First-principles data

According to HSE06 on r2SCAN geometries, an O atom (bonded to 1 In and 2 Ga; 3.20 Å from the defect) at an O vacancy (charge 0; the missing O was bonded to 3 In and 1 Ga; nearest metals Ga at 1.4 Å, In at 1.9 Å, In at 2.2 Å, In at 2.6 Å and Ga at 3.4 Å) in InGaZnO4 in the amorphous phase (remark: such values missed their lab check; a learned potential made the glass) has a quadrupole coupling C_Q of ¹⁷O of 3.03 MHz.